First-principles data

Compound & Symmetry & Case & Functional & Remark & Result \\
\hline
Si3N4 on Si(001) & - & Si atom (bonded to 4 N at 1.70 to 1.78 Å; 3.1 Å from the defect's centre; 1.6 Å into the amorphous Si3N4 from the interface) at interstitial H (charge +1; 1.5 Å into the amorphous Si3N4 from the interface) in a stack & r2SCAN ΔSCF on HSE06 geometries & atoms' shifts narrowly missed their lab check; one small model of the interface; the frozen core made Si's shifts 12% too large in test molecules; includes this model's interface dipole & core-level Si 2p binding-energy shift (relative to the mean line inside the Si without the defect) 2.86 eV \\
rhombohedral silver orthoborate & R32 & at the r2SCAN equilibrium geometry & LAK + Boltzmann transport with a constant mean free path & the same calculation in r2SCAN missed its lab check; its Fermi surface is small, so slight doping could change this greatly; the lattice has imaginary phonons at 295 K in one or more functionals & apparent carrier density from the size of the mean Hall coefficient at 295 K 0.201 ×10²² cm⁻³; Hall mobility at 295 K per nm of mean free path 1.85 cm²/(V s) \\